First-principles data

compound, system, functional, remark, reaction energy (final less initial state) [eV]
a regular O atom near the interface of amorphous Al2O3 on ZnO(11-20), "5.3 Å into the amorphous Al2O3 from interface 2, total charge +1, reaction: among the atoms of O-H, a step that breaks O-Al, Al-O, Al-O, Al-O and O-H and forms O-H, Al-O, Al-O, Al-O, Al-O and Al-O", r2SCAN meta-GGA, one path at one site in one model; not checked against measurements, 1.35
"near-interface Ge dangling bond (back bonds: 2 Ge, 1 O) in SiO2 on Ge(001)", "0.6 Å into the Ge from interface 1, total charge 0, reaction: Ge• + HCl → Ge-Cl + H", LC-ωPBE, "one path at one site in one model; the released atom ends up bonded, not free; an end point may not be fully relaxed; may include a change elsewhere in the stack; the path dips below its start; not checked against measurements", 0.53
regular Si–O bond near the SiO2/4H-SiC interface on the polar faces, "1.7 Å into the amorphous SiO2 from interface 1, the Si face, (0001), of 4H-SiC against SiO2, total charge 0, reaction: among the atoms of Si-O + HF, a step that breaks F-H and forms Si-F and O-H", HSE06 hybrid DFT, one path at one site in one model; not checked against measurements, 0.91
O vacancy near the interface of orthorhombic HfO2(100) on amorphous SiO2, "5.0 Å into the amorphous SiO2 from interface 1, total charge 0, reaction: Si-Si + a free H atom → Si• + H-Si, or a bridge of H", HISS, one path at one site in one model; an end point may not be fully relaxed; may include a change elsewhere in the stack; the path dips below its end; not checked against measurements, -1.27
near-interface Ge dangling bond with three Ge back-bonds at GeO2/Ge(001), "1.5 Å into the Ge from interface 2, total charge 0, reaction: Ge• + H2O → Ge-OH + H", RPBE, one path at one site in one model; the end is hardly a minimum; not checked against measurements, 1.87
Si dangling bond back-bonded to two N and one O near the Si4O5N2/Si(001) interface, "1.9 Å into the amorphous Si4O5N2 from interface 1, total charge 0, reaction: Si-Cl + H2O → Si-OH + HCl", RPBE, one path at one site in one model; not checked against measurements, -0.20
"near-interface Ge dangling bond (back bonds: 2 Ge, 1 O) in HfO2 on Ge(001)", "0.4 Å into the Ge from interface 2, the lower (001) face of Ge against HfO2, total charge 0, reaction: Ge• + H2O → Ge-OH + H", r2SCAN meta-GGA, "one path at one site in one model; the start was held apart, and is no minimum; the released atom ends up bonded, not free; may include a change elsewhere in the stack; the path dips below its start; not checked against measurements", 0.55
a regular Hf-O bond near the interface of HfO2 on In-terminated InAs(001), "3.2 Å into the amorphous HfO2 from interface 1, the upper cation-terminated (001) face of InAs against HfO2, total charge 0, reaction: among the atoms of Hf-O + H2, a step that breaks In-O, In-O, O-Hf, O-Hf, Hf-O and H-H and forms In-O, In-H, O-Hf, O-H, O-Hf, Hf-O and Hf-O", r2SCAN meta-GGA, one path at one site in one model; not checked against measurements, 0.34
trivalent silicon defect bonded to three oxygen atoms near the SiO2/Si(001) interface in model 3, "3.6 Å into the amorphous SiO2 from interface 2, total charge 0, reaction: Si-H + NH3 → Si-NH2 + H2", RPBE, one path at one site in one model; the reactants have a lower arrangement; the products have a lower arrangement; not checked against measurements, -0.32
V_N near the SiO2/GaN interface on the polar faces of GaN, "0.7 Å into the GaN from interface 2, the N face, (000-1), of GaN against SiO2, total charge +1, reaction: among the atoms of the N vacancy + H2, a step that breaks Ga-H and Si-H and forms Ga-H and Si-H", HSE06 hybrid DFT, one path at one site in one model; the products have a lower arrangement; not checked against measurements, 0.45
near-interface Si dangling bond with three Si back-bonds at Al2O3/Si(001), "0.5 Å into the Si from interface 2, the lower (001) face of Si against Al2O3, total charge 0, reaction: among the atoms of Si-Cl + H2O, a step that breaks Si-Cl, Al-O and O-H and forms Si-O, Al-Cl and O-H", r2SCAN meta-GGA, one path at one site in one model; the products have a lower arrangement; not checked against measurements, -0.54
vacant O site near the boundary between non-crystalline La2O3 and non-crystalline SiO2, "0.3 Å into the amorphous SiO2 from interface 1, total charge +2, reaction: H in the O vacancy + H on a nearby anion → the vacancy + H2", r2SCAN meta-GGA, "one path at one site in one model; the end was held apart, and is no minimum; the reactants have a lower arrangement; not checked against measurements", 1.78
"an As dangling bond (backed by one Al, one Ga and one In) near the interface of Al2O3 on As-terminated In0.5Ga0.5As(001)", "1.1 Å into the In0.5Ga0.5As from interface 1, the upper As-terminated (001) face of In0.5Ga0.5As against Al2O3, total charge 0, reaction: among the atoms of As-H + HF, a step that breaks As-H, Al-O and F-H and forms As-As, O-Al, O-Al, Al-O, Al-O and H-H", HISS, one path at one site in one model; an end point may not be fully relaxed; may include a change elsewhere in the stack; not checked against measurements, -1.48